Relaxed structures from a DFT study of these cases:
- bis(cyclopentadienyl)nickel adsorbed on a full inhibitor layer of butanethiol (bound by BuSH → C4H9S* + ½ H2; 5.6 per nm²) on bare TiN(100)
- the reaction [C4H9S]* + NiCp2 → C5H5* + [C4H9S]Ni(C5H5) (NiCp2 = bis(cyclopentadienyl)nickel) at a full inhibitor layer of butanethiol (bound by BuSH → C4H9S* + ½ H2; 5.6 per nm²) on bare TiN(100)
- the reaction NiCp2 → Ni(C5H5)* + C5H5* (NiCp2 = bis(cyclopentadienyl)nickel) at a full inhibitor layer of butanethiol (bound by BuSH → C4H9S* + ½ H2; 5.6 per nm²) on bare TiN(100)
- bis(cyclopentadienyl)nickel adsorbed on a full inhibitor layer of butanethiol (bound by BuSH → C4H9S* + ½ H2; 5.6 per nm²), less one molecule per cell, on bare TiN(100)
- the reaction [C4H9S]* + NiCp2 → C5H5* + [C4H9S]Ni(C5H5) (NiCp2 = bis(cyclopentadienyl)nickel) at a full inhibitor layer of butanethiol (bound by BuSH → C4H9S* + ½ H2; 5.6 per nm²), less one molecule per cell, on bare TiN(100)
- the reaction NiCp2 → Ni(C5H5)* + C5H5* (NiCp2 = bis(cyclopentadienyl)nickel) at a full inhibitor layer of butanethiol (bound by BuSH → C4H9S* + ½ H2; 5.6 per nm²), less one molecule per cell, on bare TiN(100)

They can include metastable forms and reference structures, such as a clean host or a free molecule. Learned potentials proposed many of the starting structures, and made any amorphous part.

A slab (C46H91N80NiS9Ti80, net moment 2 μB), relaxed in r2SCAN+rVV10 with the first 80 atoms held:
307
Lattice="13.3585 0 0 0 13.3585 0 0 0 32.5" pbc="T T F"
N 0 0 6
N 6.679 0 6
Ti 4.676 0.668 6
Ti 11.355 0.668 6
N 2.672 1.336 6
N 9.351 1.336 6
Ti 0.668 2.004 6
Ti 7.347 2.004 6
N 5.343 2.672 6
N 12.023 2.672 6
Ti 3.34 3.34 6
Ti 10.019 3.34 6
N 1.336 4.008 6
N 8.015 4.008 6
Ti 6.011 4.676 6
Ti 12.691 4.676 6
N 4.008 5.343 6
N 10.687 5.343 6
Ti 2.004 6.011 6
Ti 8.683 6.011 6
N 0 6.679 6
N 6.679 6.679 6
Ti 4.676 7.347 6
Ti 11.355 7.347 6
N 2.672 8.015 6
N 9.351 8.015 6
Ti 0.668 8.683 6
Ti 7.347 8.683 6
N 5.343 9.351 6
N 12.023 9.351 6
Ti 3.34 10.019 6
Ti 10.019 10.019 6
N 1.336 10.687 6
N 8.015 10.687 6
Ti 6.011 11.355 6
Ti 12.691 11.355 6
N 4.008 12.023 6
N 10.687 12.023 6
Ti 2.004 12.691 6
Ti 8.683 12.691 6
Ti 0 0 8.112
Ti 6.679 0 8.112
N 4.676 0.668 8.112
N 11.355 0.668 8.112
Ti 2.672 1.336 8.112
Ti 9.351 1.336 8.112
N 0.668 2.004 8.112
N 7.347 2.004 8.112
Ti 5.343 2.672 8.112
Ti 12.023 2.672 8.112
N 3.34 3.34 8.112
N 10.019 3.34 8.112
Ti 1.336 4.008 8.112
Ti 8.015 4.008 8.112
N 6.011 4.676 8.112
N 12.691 4.676 8.112
Ti 4.008 5.343 8.112
Ti 10.687 5.343 8.112
N 2.004 6.011 8.112
N 8.683 6.011 8.112
Ti 0 6.679 8.112
Ti 6.679 6.679 8.112
N 4.676 7.347 8.112
N 11.355 7.347 8.112
Ti 2.672 8.015 8.112
Ti 9.351 8.015 8.112
N 0.668 8.683 8.112
N 7.347 8.683 8.112
Ti 5.343 9.351 8.112
Ti 12.023 9.351 8.112
N 3.34 10.019 8.112
N 10.019 10.019 8.112
Ti 1.336 10.687 8.112
Ti 8.015 10.687 8.112
N 6.011 11.355 8.112
N 12.691 11.355 8.112
Ti 4.008 12.023 8.112
Ti 10.687 12.023 8.112
N 2.004 12.691 8.112
N 8.683 12.691 8.112
Ti 4.695 0.655 10.213
Ti 11.373 0.672 10.217
N 2.678 1.336 10.234
Ti 0.653 1.996 10.207
Ti 7.362 2.022 10.241
Ti 10.023 3.321 10.245
Ti 5.997 4.661 10.244
Ti 12.7 4.686 10.221
N 10.681 5.347 10.239
Ti 1.982 6.004 10.239
Ti 8.664 6.025 10.209
Ti 4.682 7.335 10.239
Ti 11.338 7.372 10.22
Ti 0.678 8.689 10.224
Ti 7.329 8.679 10.236
Ti 3.332 10 10.231
Ti 10.024 10.033 10.22
Ti 12.676 11.344 10.23
Ti 6.027 11.357 10.223
Ti 2.019 12.666 10.203
Ti 8.673 12.699 10.244
N 6.685 0.012 10.269
N 9.361 1.331 10.278
N 5.342 2.666 10.274
N 12.026 2.68 10.259
Ti 3.34 3.361 10.255
N 1.329 4.001 10.274
N 8.016 4.015 10.276
N 3.994 5.346 10.281
N 6.672 6.669 10.274
N 13.344 6.692 10.265
N 2.673 7.998 10.274
N 9.337 8.032 10.262
N 5.335 9.353 10.27
N 12.025 9.35 10.265
N 1.331 10.685 10.263
N 8.019 10.684 10.269
N 4.019 12.004 10.257
N 10.682 12.036 10.268
N 0.012 13.341 10.26
N 11.445 0.694 12.245
Ti 2.691 1.334 12.213
N 0.713 1.934 12.238
Ti 10.678 5.348 12.221
N 8.726 6.057 12.236
N 2.078 12.699 12.224
N 4.624 0.62 12.251
N 7.42 2.039 12.297
N 5.942 4.64 12.311
N 12.651 4.744 12.286
N 1.909 5.981 12.296
N 11.277 7.341 12.279
N 4.725 7.372 12.276
N 0.718 8.709 12.265
N 7.277 8.653 12.295
N 3.274 9.98 12.292
N 10.075 10.058 12.254
N 12.63 11.329 12.295
N 6.071 11.385 12.259
N 8.618 12.667 12.296
Ti 6.668 0.039 12.37
Ti 9.39 1.336 12.388
Ti 5.348 2.663 12.389
Ti 12.062 2.666 12.372
N 3.325 3.327 12.444
N 10.037 3.346 12.421
Ti 1.276 3.999 12.364
Ti 8.024 4.025 12.391
Ti 3.974 5.333 12.4
Ti 6.692 6.647 12.378
Ti 13.325 6.722 12.367
Ti 2.685 7.979 12.37
Ti 9.327 8.062 12.367
Ti 12.033 9.337 12.375
Ti 5.335 9.369 12.38
Ti 1.332 10.706 12.37
Ti 8.024 10.681 12.376
Ti 4.032 11.979 12.357
Ti 10.681 12.053 12.376
Ti 0.035 13.317 12.364
S 10.286 0.119 14.487
S 6.073 1.466 14.538
S 13.319 2.996 14.522
S 7.691 5.423 14.537
S 3.593 6.68 14.536
S 12.915 8.155 14.548
S 8.919 9.501 14.514
S 4.917 10.787 14.522
S 0.966 12.164 14.49
H 3.962 0.326 14.771
H 12.041 4.982 14.922
H 1.391 5.885 15.121
H 2.737 9.945 15.135
H 10.406 3.194 15.235
H 5.557 4.565 15.248
H 10.696 7.445 15.221
H 6.736 8.709 15.188
H 12.126 11.467 15.195
H 8.065 12.781 15.17
H 3.505 2.737 15.346
C 4.611 0.892 15.453
C 12.315 4.118 15.538
C 6.514 4.744 15.75
C 2.34 5.983 15.66
C 11.652 7.587 15.736
C 7.693 8.863 15.698
C 3.684 10.093 15.666
C 13.091 11.599 15.696
C 9.026 12.93 15.675
H 2.671 4.98 15.942
H 8.05 7.882 16.021
H 4.047 9.103 15.955
H 0.054 10.615 16.044
H 1.969 0.955 16.134
C 3.829 2.018 16.112
C 11.076 3.41 16.074
H 6.902 3.772 16.068
H 11.976 6.616 16.111
H 9.345 11.959 16.062
H 4.962 0.173 16.199
H 8.541 1.545 16.358
H 12.95 4.481 16.351
H 12.645 0.198 16.459
H 11.376 2.435 16.474
H 11.094 9.501 16.546
H 7.113 10.757 16.535
H 5.912 6.624 16.6
H 1.856 7.864 16.555
H 3.033 11.923 16.585
C 8.921 0.608 16.782
H 4.486 2.569 16.794
H 1.52 3.345 16.822
H 10.115 5.205 16.797
C 12.976 12.586 16.848
C 2.605 1.483 16.852
C 6.331 5.672 16.941
C 2.179 6.872 16.885
C 11.502 8.551 16.905
C 7.533 9.807 16.883
C 3.479 10.972 16.893
H 9.928 0.823 17.156
C 10.325 4.19 17.152
H 9.347 3.717 17.295
H 12.496 8.767 17.316
H 8.522 10.034 17.298
H 4.453 11.204 17.34
H 0.611 12.746 17.284
H 7.311 5.892 17.384
H 0.197 6.272 17.446
H 3.16 7.001 17.36
C 1.79 2.567 17.537
H 1.617 10.07 17.468
H 11.027 11.952 17.503
H 7.021 0.017 17.619
H 2.922 0.738 17.59
H 4.441 4.852 17.555
H 9.621 7.771 17.605
H 5.659 9.004 17.571
H 0.856 2.165 17.941
C 1.188 6.328 17.908
C 2.589 10.29 17.927
C 12.024 12.101 17.934
C 8.051 0.184 17.956
C 5.424 5.054 17.999
C 10.619 7.979 18.009
C 6.652 9.224 17.982
H 1.462 5.302 18.177
H 3.023 9.318 18.187
H 5.835 4.082 18.293
H 11.025 7.012 18.326
H 7.064 8.261 18.303
H 12.351 11.118 18.289
H 8.407 12.58 18.343
H 2.341 3.032 18.361
H 12.032 4.714 18.411
C 11.057 4.224 18.488
H 7.669 2.18 18.707
H 11.657 0.709 18.773
H 11.23 3.209 18.857
H 0.804 8.204 18.933
H 10.117 9.882 18.932
H 6.131 11.128 18.893
H 4.856 6.911 18.974
H 1.995 12.102 18.976
C 8.081 1.23 19.061
H 4.439 2.529 19.082
C 11.945 13.066 19.107
H 4.352 13.207 19.102
H 10.481 4.758 19.247
C 5.257 5.928 19.235
C 1.105 7.18 19.168
C 10.51 8.902 19.215
C 6.524 10.15 19.184
C 2.384 11.104 19.196
H 9.109 1.416 19.385
H 12.914 13.152 19.605
H 6.217 6.088 19.734
H 2.075 7.231 19.672
H 11.49 9.063 19.672
H 7.497 10.321 19.651
H 3.323 11.232 19.741
C 4.73 0.475 19.894
H 7.501 0.923 19.931
C 4.778 1.892 19.882
H 0.38 6.773 19.876
H 5.858 9.731 19.942
H 1.677 10.612 19.869
H 11.216 12.742 19.854
H 4.575 5.47 19.957
H 9.85 8.485 19.979
H 0.936 1.634 20.176
C 5.252 0.027 21.136
C 5.337 2.324 21.114
C 1.363 1.513 21.159
H 5.503 3.348 21.412
H 1.355 12.658 21.449
Ni 3.491 1.265 21.509
H 5.342 12.358 21.453
C 1.585 0.282 21.831
H 1.795 3.615 21.769
C 5.629 1.171 21.89
C 1.817 2.561 22.002
H 6.052 1.164 22.882
C 2.176 0.57 23.089
C 2.32 1.979 23.195
H 2.474 13.204 23.83
H 2.748 2.511 24.029
